{"compound": "tetragonal Ta5GaSn2", "space_group": "I4/mcm", "system": "(110) surface plane", "method": "r²SCAN", "surface energy [J/m²]": 1.9}
{"compound": "orthorhombic ZrVAs", "space_group": "Pnma", "method": "r²SCAN", "magnetization M [μB per atom]": 0.0}
{"compound": "ZnO", "space_group": "F-43m", "method": "Boltzmann equation in r2SCAN", "fractional contribution of intermode tunnelling to κph at T = 300 K from the phonon Boltzmann equation in r2SCAN [%]": 0.50, "ratio of maximum to minimum directional lattice thermal conductivity at 300 K from the Boltzmann transport equation with the r2SCAN functional": 1.00, "lattice thermal conductivity along the least conductive direction at 300 K (BTE, r2SCAN) [W m-1 K-1]": 52.96, "r2SCAN BTE mode-averaged phonon linewidth normalized by frequency at 300 K [%]": 0.72, "average lattice thermal conductivity at 300 K (r2SCAN) [W m-1 K-1]": 53.0, "lab value": "ZnO (P63mc): thermal conductivity 0.6 W/(cm K)"}
{"compound": "monoclinic Sr2SiO4", "method": "a fit to the RPA's screening (on r2SCAN's bands)", "reciprocal screening length [Å⁻¹]": 1.42}
{"compound": "orthorhombic Mg2VN3", "space_group": "Cmc2_1", "method": "r2SCAN+rVV10", "magnetization M [μB per atom]": 0.0}
{"compound": "orthorhombic K2LiAlAs2", "space_group": "Ibam", "system": "temperature: 300", "method": "HSE06", "c-axis κl at T = 300 K obtained by solving the BTE at the HSE06 level [W m-1 K-1]": 4.32}
{"compound": "hexagonal BaZnGa", "space_group": "P-6m2", "method": "r²SCAN", "volume per atom [Å^3/atom]": 29}
{"compound": "NbCoSn half-Heusler", "system": "(331) surface plane, spin-unpolarized", "method": "r²SCAN", "remark": "may be polar", "surface energy [J/m²]": 2.4}